First-principles data

Calculations on NbZr3C4 in R-3m, no. 166 ((0001) in-plane biaxial strain of +2%, no out-of-plane cell relaxation) with revTPSS yield a density of states within about 0.2 eV of the Fermi level of 0.276 states/eV per atom.
Calculations on AgPO3 in R-3c with SevenNet-l3i5 (machine-learned potential) yield a lowest optical phonon at the zone centre (negative if imaginary) of -445.2 cm⁻¹.
With GGA-PBE, we obtain for V3ZrSi4 in Pm, no. 6 a density of states within about 0.2 eV of the Fermi level of 0.798 states/eV per atom.
Calculations on PtVSSe3 in P3m1, no. 156 with GGA-PBE (remark: doubtful: it includes the strain energy of another functional's geometry) yield a formation energy of -0.52 eV per atom.
With PET-OMAD-S+D3(BJ) (machine-learned potential), we obtain for GaYP2 in P-4m2, no. 115 a formation energy of -0.53 eV per atom.
With GGA-PBE, we obtain for TaBiBa2O6 in Pmm2, no. 25 (ε_biax = +3% in the (001) plane) a volume of 18.4 Å³ per atom.
Calculations on AlGa2PAs2 in I-4m2, no. 119 with GGA-PBE yield a lowest optical phonon at the zone centre (negative if imaginary) of 80.50 cm⁻¹.
With PET-OMat-S (machine-learned potential), we obtain for Ti2SiSn in Pmmm, no. 47 (remark: without LO-TO splitting) a highest zone-center phonon frequency of 311 cm⁻¹.
Calculations on HfKCsF6 in P3m1, no. 156 (ε_biax = +2.4% in the (0001) plane) with HSE06@PBE yield a calculated smallest direct gap of 9.340 eV.
Calculations on ZrHf3O8 in I-42m, no. 121 ((100) in-plane biaxial strain of +2.4%, no out-of-plane cell relaxation) with GGA-PBE (remark: doubtful) yield a hole mass (harmonic mean over directions) of 1.637 m_e and an energy relative to the unstrained cell of 12.40 meV/atom.
With RPBE, we obtain for ScSi2NbO8 in I-4m2, no. 119 (ε_biax = +2.4% in the (001) plane) a mean electron effective mass of 2.29 electron masses.
With GGA-PBEsol, we obtain for WSnO5 in Amm2, no. 38 a volume of 14.0 Å³ per atom.
Calculations on SnZrSr2O6 in P4/m, no. 83 with LDA yield a mean electron effective mass of 0.45 electron masses.
Calculations on TaGaGe2 in P63mc, no. 186 with LDA (remark: doubtful) yield a density of states within about 0.2 eV of the Fermi level of 0.301 states/eV per atom.
With HSE06@PBE, we obtain for NbTaLi2O6 in R-3, no. 148 a calculated band gap of 4.83 eV.
Calculations on SnSi3Ge4 in Pm, no. 6 with GGA-PBE yield a volume of 23.9 Å³ per atom.
With GGA-PBE, we obtain for a nanosheet of Fe2SeTe a largest spin moment on one atom of 1.769 μB.
With PBE+D3(BJ), we obtain for W3NbS5Se3 in Pm, no. 6 (ε_biax = +1.5% in the (001) plane) a volume of 19.0 Å³ per atom.
Calculations on Cd2ZnS3 in P3m1 with MACE-MPA-0 (machine-learned potential) yield a shear modulus (Hill average) of 18.07 GPa, a Young's modulus (Hill average) of 48.78 GPa, an elastic constant C11 of 82.94 GPa, an elastic constant C12 of 39.51 GPa, an elastic constant C13 of 35.78 GPa and an elastic constant C33 of 101.0 GPa.
Calculations on NiMgC in P6222, no. 180 with GGA-PBE yield a lattice constant a of 4.918 Å and a lattice constant c of 9.376 Å.
Calculations on WTaC2 in P4/mmm, no. 123 with LDA (remark: doubtful: it includes the strain energy of another functional's geometry) yield a formation energy of -0.24 eV per atom.
With r²SCAN+D3(BJ)-ATM, we obtain for GaAlSb2 in P3m1, no. 156 a hole mass (harmonic mean over directions) of 0.143 m_e.
With LAK, we obtain for ZnMgSe2 in Cm, no. 8 (ε_biax = +1.6% in the (100) plane) a mean electron effective mass of 0.19 electron masses.
Calculations on TlLiF4 in R-3m, no. 166 with SevenNet-0 (machine-learned potential) yield a shear modulus (Hill average) of 13.80 GPa, a Young's modulus (Hill average) of 38.39 GPa, an elastic constant C11 of 98.88 GPa, an elastic constant C12 of 61.38 GPa, an elastic constant C13 of 37.75 GPa and an elastic constant C33 of 73.26 GPa.